First-principles data

crystal	system	theory	remark	result
half-monolayer (2×1) phase of O in triply coordinated sites on W(110)	surface W atom (bonded to 2 O, H and 10 W; 1.2 Å below the adsorbate-free surface's top heavy atom) beside the adsorbed product of the step H2O → OH* + H* (H2O dissociates at a bond to H), surface concentration Γ = 0.88 nm⁻²	PBEsol ΔSCF on r2SCAN+rVV10 geometries	its lab check passed, but had no case like this; the product may have lower forms	W 4f7/2 core-level binding energy relative to EF (calibrated against one experimental peak) 31.72 eV; ΔEB(W 4f7/2) relative to the substrate line 0.33 eV
clean Ta(110)	W atom (in ClW; bonded to Cl, and to 4 Ta of the surface) of reacted WCl5 (split into ClW (on Ta) and 4 × Cl (on Ta)), surface concentration Γ = 0.81 nm⁻²	PBEsol ΔSCF on r2SCAN+rVV10 geometries	its lab check passed, but had no case like this; its calibration, in a metal, may not carry over; other products may be lower; less sure for a transition metal in a compound	W 4f7/2 core-level binding energy relative to EF (calibrated against one experimental peak) 30.57 eV
W(001)/orthorhombic Hf0.5Zr0.5O2/W(001) stack with 6.0 extra O atoms per nm²	W atom (bonded to 12 W at 2.61 to 3.30 Å; 3.4 Å from the defect's centre; 1.5 Å into the electrode from the electrode's outer plane that the polarization points towards) at Al on W's site (0.6 Å outside the electrode's outer plane that the polarization points towards) in a stack	LAK ΔSCF on r2SCAN geometries	atoms' shifts narrowly missed their lab check; one small model of the interface; the stack has a lower, rebuilt form	W 4f7/2 BE (vs. EF, calibrated to one measured line) 31.00 eV; EB(W 4f) − mean EB(W 4f, defect-free electrode interior) -0.03 eV
bare CoSi2(111), ending in a Si-Co-Si trilayer	W atom (bonded to O and 4 Cl, and to Si and Co of the surface) of intact adsorbed WOCl4, coverage 0.91 per nm²	r2SCAN ΔSCF on r2SCAN+rVV10 geometries	its lab check passed, but had no case like this; partly dissociated, with a bond stretched by over 18%; its calibration, in a metal, may not carry over; at best metastable, as a reacted form is lower; less sure for a transition metal in a compound	W 4f7/2 core-level binding energy relative to EF (calibrated against one experimental peak) 32.41 eV